AuPd2AgF8 in P-1 was studied in r2SCAN+rVV10, where its single-crystal elastic constant C44 equals 28.4 GPa, its single-crystal elastic constant C55 equals 24.9 GPa, its single-crystal elastic constant C66 equals 26.0 GPa, its single-crystal elastic constant C14 equals 0.9 GPa, its single-crystal elastic constant C15 equals -18.3 GPa and its single-crystal elastic constant C16 equals 3.7 GPa.